| Compound | System | Functional | Remark | Result |
|---|---|---|---|---|
| amorphous In-Zn oxide (In:Zn = 2:1) | O atom (bonded to 3 In; to 4 In without the defect; 3.48 Å from the defect) at an O vacancy holding one H (charge -1; as H on metal; the missing O was bonded to 2 In and 1 Zn; nearest metals In at 1.4 Å, In at 2.0 Å, Zn at 3.1 Å, Zn at 3.2 Å and In at 3.7 Å) | HSE06 on r²SCAN geometries | such values missed their lab check; a learned potential made the glass; metals trap two of the electrons, and in HSE06 such forms are almost never as stable as charge +1; includes a lasting rearrangement of the glass | ¹⁷O C_Q 5.52 MHz |
| amorphous Ga-Zn oxide (Ga:Zn = 1:1) | O atom (bonded to 1 Ga and 2 Zn; 2.62 Å from the defect) at an O vacancy holding one H (charge -1; as H on metal; the missing O was bonded to 2 Ga and 1 Zn; nearest metals Ga at 1.2 Å, Ga at 1.7 Å, Zn at 2.7 Å, Ga at 3.5 Å and Zn at 3.6 Å) | HSE06 on r²SCAN geometries | such values missed their lab check; a learned potential made the glass; metals trap two of the electrons; the sign means little, as η is near 1 | ¹⁷O C_Q 5.11 MHz |
| non-crystalline Ga-Zn oxide of metal composition Ga:Zn = 2:1 | O atom (bonded to 2 Ga and 1 Zn; 3.60 Å from the defect) at interstitial H (charge +1; as a hydroxyl; nearest metals Ga at 2.5 Å, Zn at 2.6 Å, Ga at 3.2 Å, Zn at 3.3 Å and Ga at 3.3 Å) | r2SCAN meta-GGA | such values missed their lab check; a learned potential made the glass; includes a lasting rearrangement of the glass | ¹⁷O C_Q 5.53 MHz; asymmetry parameter of the nuclear quadrupole interaction 0.12 |
| amorphous In-Ga-Zn oxide (In:Ga:Zn = 3:2:1) | O atom (bonded to 1 In, 1 Ga and 2 Zn; to 1 In, 1 Ga and 1 Zn without the defect; 3.03 Å from the defect) at interstitial H (charge +1; as a hydroxyl; nearest metals Zn at 2.3 Å, Ga at 2.4 Å, In at 2.6 Å, Ga at 3.0 Å and In at 3.0 Å) | LAK on r²SCAN geometries | such values missed their lab check; a learned potential made the glass; the sign means little, as η is near 1 | ¹⁷O C_Q -2.39 MHz |
| non-crystalline In-Ga oxide of metal composition In:Ga = 1:5 | O atom (bonded to 1 In and 2 Ga; 3.55 Å from the defect) at interstitial H (charge +1; as a hydroxyl; nearest metals Ga at 2.5 Å, Ga at 2.6 Å, In at 2.8 Å, Ga at 2.8 Å and In at 2.9 Å) | r2SCAN meta-GGA | such values missed their lab check; a learned potential made the glass | ¹⁷O C_Q 5.70 MHz; asymmetry parameter of the nuclear quadrupole interaction 0.49 |
| non-crystalline In-Zn oxide of metal composition In:Zn = 5:1 | O atom (bonded to 3 In and 1 Zn; 2.97 Å from the defect) at an O vacancy (charge +2; the missing O was bonded to 4 In; nearest metals In at 1.8 Å, In at 2.4 Å, In at 2.9 Å, In at 3.0 Å and Zn at 3.2 Å) | r2SCAN meta-GGA | such values missed their lab check; a learned potential made the glass | ¹⁷O C_Q -2.82 MHz; asymmetry parameter of the nuclear quadrupole interaction 0.51 |
| amorphous phase of In-Ga-Zn-O with 2:1:3 cation stoichiometry | O atom (bonded to 1 In, 1 Ga and 2 Zn; 3.53 Å from the defect) at an O vacancy (charge +2; the missing O was bonded to 2 Ga and 1 Zn; nearest metals Ga at 1.4 Å, Zn at 2.2 Å, Ga at 2.5 Å, Zn at 2.7 Å and Zn at 2.8 Å) | r2SCAN meta-GGA | such values missed their lab check; a learned potential made the glass; includes a lasting rearrangement of the glass | ¹⁷O C_Q 4.46 MHz; asymmetry parameter of the nuclear quadrupole interaction 0.47 |
| amorphous phase of In-Ga-Zn-O with 1:3:6 cation stoichiometry | O atom (neighbours Ga at 1.87 Å (which has 5 O), Zn at 1.87 Å (4 O), Zn at 2.00 Å (5 O); 3.89 Å from the defect) at an O vacancy holding one H (charge -1; as H on metal; the missing O was bonded to 1 In, 1 Ga and 2 Zn; nearest metals Zn at 1.5 Å, Ga at 1.7 Å, Zn at 2.0 Å, In at 2.6 Å and Ga at 3.5 Å) | r2SCAN meta-GGA | such values missed their lab check; a learned potential made the glass; metals trap two of the electrons, and in HSE06 such forms are almost never as stable as charge +1 | ¹⁷O C_Q 5.80 MHz; asymmetry parameter of the nuclear quadrupole interaction 0.45 |
| non-crystalline In-Ga oxide of metal composition In:Ga = 3:1 | O atom (bonded to 3 In; 3.55 Å from the defect) at an O vacancy (charge 0; the missing O was bonded to 4 In; nearest metals In at 1.7 Å, In at 2.2 Å, In at 2.4 Å, In at 2.8 Å and In at 3.3 Å) | LAK on r²SCAN geometries | such values missed their lab check; a learned potential made the glass; it may ionize in a larger cell | ¹⁷O C_Q 6.15 MHz |
| amorphous phase of In-Ga-Zn-O with 3:1:2 cation stoichiometry | O atom (bonded to 2 In and 2 Zn; 3.05 Å from the defect) at an O vacancy holding one H (charge +1; as H on metal; the missing O was bonded to 1 In and 2 Zn; nearest metals Zn at 1.9 Å, Zn at 2.0 Å, In at 2.1 Å, In at 3.3 Å and Ga at 3.4 Å) | r2SCAN meta-GGA | such values missed their lab check; a learned potential made the glass | ¹⁷O C_Q 2.87 MHz; asymmetry parameter of the nuclear quadrupole interaction 0.76 |
| amorphous In-Ga-Zn oxide (In:Ga:Zn = 1:4:1) | O atom (bonded to 3 In at 2.03 to 2.22 Å), defect-free, quenched sample 4 | r²SCAN with semicore states | such values missed their lab check; a learned potential made the glass | ¹⁷O C_Q 3.83 MHz |
| amorphous phase of In-Ga-Zn-O with 1:2:1 cation stoichiometry | O atom (bonded to 2 Ga and 1 Zn; to 2 Ga without the defect; 3.16 Å from the defect) at interstitial H (charge -1; as H on metal; nearest metals Ga at 1.5 Å, Zn at 2.3 Å, Ga at 3.1 Å, Ga at 3.2 Å and Ga at 3.2 Å) | LAK on r²SCAN geometries | such values missed their lab check; a learned potential made the glass; usually not the lowest form at this charge | ¹⁷O C_Q -4.69 MHz |
| amorphous phase of In-Ga-Zn-O with 10:1:1 cation stoichiometry | O atom (bonded to 3 In; 3.25 Å from the defect) at interstitial H (charge -1; as H on metal; nearest metals In at 1.8 Å, In at 2.6 Å, In at 2.9 Å, In at 3.0 Å and In at 3.1 Å) | r2SCAN meta-GGA | such values missed their lab check; a learned potential made the glass; the structure isn't a minimum in HSE06; usually not the lowest form at this charge | ¹⁷O C_Q 3.33 MHz; asymmetry parameter of the nuclear quadrupole interaction 0.64 |
| amorphous phase of In-Ga-Zn-O with 2:3:1 cation stoichiometry | O atom (bonded to 3 In at 2.01 to 2.16 Å), defect-free, quenched sample 8 | r²SCAN with semicore states | such values missed their lab check; a learned potential made the glass | ¹⁷O C_Q 4.43 MHz |
| amorphous Ga2O3 | O atom (bonded to 3 Ga; 3.39 Å from the defect) at an O vacancy (charge 0; the missing O was bonded to 3 Ga; nearest metals Ga at 1.6 Å, Ga at 1.8 Å, Ga at 2.1 Å, Ga at 3.1 Å and Ga at 3.3 Å) | r2SCAN meta-GGA | such values missed their lab check; a learned potential made the glass | ¹⁷O C_Q 5.13 MHz; asymmetry parameter of the nuclear quadrupole interaction 0.64 |
| amorphous InGaZnO4 of low density (5.24 g/cm³) | O atom (bonded to 2 In and 1 Zn; to 2 In and 2 Zn without the defect; 2.39 Å from the defect) at an O vacancy with one H 4.2 Å away (charge -1; as H on metal; the missing O was bonded to 2 In and 1 Zn; the metals nearest to the vacant site are In at 1.6 Å, In at 1.8 Å, Zn at 2.2 Å, Zn at 2.6 Å and In at 3.4 Å) | r2SCAN meta-GGA | such values missed their lab check; a learned potential made the glass; metals trap two of the electrons, and in HSE06 such forms are almost never as stable as charge +1 | ¹⁷O C_Q 3.57 MHz; asymmetry parameter of the nuclear quadrupole interaction 0.43 |
| non-crystalline Ga-Zn oxide of metal composition Ga:Zn = 5:1 | O atom (bonded to 3 Ga and 1 Zn; 3.98 Å from the defect) at an O vacancy holding two H (charge 0; as two H on metals; the missing O was bonded to 3 Ga; nearest metals Ga at 1.7 Å, Ga at 1.9 Å, Ga at 2.3 Å, Ga at 3.3 Å and Ga at 3.4 Å) | HSE06 on r²SCAN geometries | such values missed their lab check; a learned potential made the glass | ¹⁷O C_Q -3.36 MHz |
| non-crystalline In-Ga oxide of metal composition In:Ga = 1:1 | O atom (bonded to 3 In; 3.07 Å from the defect) at an O vacancy with one H 3.3 Å away (charge -1; as H on metal; the missing O was bonded to 1 In and 2 Ga; the metals nearest to the vacant site are In at 1.5 Å, Ga at 1.7 Å, Ga at 2.7 Å, Ga at 3.5 Å and In at 3.7 Å) | r2SCAN meta-GGA | such values missed their lab check; a learned potential made the glass; metals trap two of the electrons, and in HSE06 such forms are almost never as stable as charge +1 | ¹⁷O C_Q 5.17 MHz; asymmetry parameter of the nuclear quadrupole interaction 0.70 |
| non-crystalline In-Zn oxide of metal composition In:Zn = 1:2 | O atom (bonded to 1 In and 2 Zn; to 2 In and 2 Zn without the defect; 3.38 Å from the defect) at interstitial H (charge -1; as a hydroxyl; nearest metals Zn at 2.3 Å, In at 2.4 Å, Zn at 2.5 Å, Zn at 2.6 Å and In at 3.1 Å) | r2SCAN meta-GGA | such values missed their lab check; a learned potential made the glass; it may ionize in a larger cell; metals trap two of the electrons, and in HSE06 such forms are almost never as stable as charge +1; includes a lasting rearrangement of the glass | ¹⁷O C_Q 5.10 MHz; asymmetry parameter of the nuclear quadrupole interaction 0.50 |
| non-crystalline In-Ga oxide of metal composition In:Ga = 1:2 | O atom (bonded to 3 Ga at 1.86 to 1.92 Å), defect-free, quenched sample 5 | r²SCAN with semicore states | such values missed their lab check; a learned potential made the glass | ¹⁷O C_Q 6.53 MHz |
| non-crystalline Ga-Zn oxide of metal composition Ga:Zn = 1:5 | O atom (bonded to 4 Zn at 1.93 to 2.02 Å), defect-free, quenched sample 5 | LAK on r²SCAN geometries | such values missed their lab check; a learned potential made the glass | ¹⁷O C_Q 1.83 MHz |
| amorphous In-Ga-Zn oxide (In:Ga:Zn = 5:1:6) | O atom (bonded to 2 In and 1 Zn at 1.94 to 2.11 Å), defect-free, quenched sample 6 | LAK on r²SCAN geometries | such values missed their lab check; a learned potential made the glass | ¹⁷O C_Q 3.79 MHz |
| amorphous phase of In-Ga-Zn-O with 1:3:2 cation stoichiometry | O atom (bonded to 1 In, 1 Ga and 1 Zn; 2.55 Å from the defect) at interstitial H (charge -1; as a hydroxyl; nearest metals Zn at 2.4 Å, Zn at 2.4 Å, Zn at 2.4 Å, Ga at 2.6 Å and In at 2.7 Å) | LAK on r²SCAN geometries | such values missed their lab check; a learned potential made the glass; metals trap two of the electrons, and in HSE06 such forms are almost never as stable as charge +1; includes a lasting rearrangement of the glass | ¹⁷O C_Q 4.94 MHz |